Computed values

r2SCAN meta-GGA predicts that B2 RhAl [Pm-3m] has an electron-phonon mass enhancement parameter λ of 0.116 and an average distance an electron travels between collisions at room temperature of 59.80 nm.